{"compound": "ordered MgS0.5Se0.5", "space_group": "R-3m, no. 166", "method": "GGA-PBEsol", "remark": "doubtful: two programs disagree under PBEsol", "κph(300 K) perpendicular to the c axis [W/(m·K)]": 5.402}
{"compound": "AlTe", "space_group": "R3m, no. 160", "system": "pressure: 8 GPa", "method": "r²SCAN+D3(BJ)", "remark": "doubtful: two programs disagree under rev-vdW-DF2", "κph(300 K) perpendicular to the c axis [W/(m·K)]": 12.19}
{"compound": "GaAl2N3", "space_group": "P-3m1, no. 164", "method": "GGA-PBEsol", "remark": "doubtful: two programs disagree under PBEsol", "κph(300 K) perpendicular to the c axis [W/(m·K)]": 20.90}
{"compound": "TiGeO4", "space_group": "I-4m2, no. 119", "system": "biaxially strained by +2.4% in the (001) plane", "method": "GGA-PBEsol", "remark": "doubtful", "κph(300 K) perpendicular to the c axis [W/(m·K)]": 17.88, "isotropic average of the lattice thermal conductivity tensor at room temperature in the absence of isotopic disorder [W/(m·K)]": 16.96}